First-principles data

a-InGaZnO4, O atom (bonded to 2 In, 1 Ga and 1 Zn; 2.74 Å from the defect) at interstitial H (charge -1; as H on metal; nearest metals In at 1.9 Å, In at 1.9 Å, Ga at 2.8 Å, Ga at 2.8 Å and Zn at 3.2 Å); r2SCAN meta-GGA (remark: such values missed their lab check; a learned potential made the glass; usually not the lowest form at this charge; includes a lasting rearrangement of the glass); C_Q(¹⁷O): -2.37 MHz; electric field gradient asymmetry parameter: 0.17